DFT results

crystal, space group, case, functional, remark, result
ZnInGaO4, #160, "As_i, ordered approximant, 1e20 defects/cc, each with charge +3, excl. free-carrier scattering, directional avg.", r2SCAN + T-matrix and Boltzmann transport, "this method missed its lab check on dopants that give free carriers; the defect's scattering is probably a little low; the real, disordered material conducts heat much less well; rough, as an atom is too loosely held to be harmonic", phonon thermal conductivity at 300 K with mean free paths limited to 20 nm by boundary scattering 4.12 W/m·K; phonon thermal conductivity at 300 K with mean free paths limited to 100 nm by boundary scattering 6.10 W/m·K; phonon thermal conductivity at 300 K with mean free paths limited to 1000 nm by boundary scattering 8.69 W/m·K
polar Pca2_1 Hf0.5Zr0.5O2(001) slab between the (111) faces of two copper electrodes shorted together, -, "8-cation-plane slab with ordered cations, fcc Cu epitaxially strained to the slab, atomically abrupt contacts, no domain walls, zero of polarization at cubic fluorite", PBEsol on r2SCAN+rVV10 geometries, not checked against measurements, out-of-plane electric field in the film (negative when opposite to the polarization) 4.7 MV/cm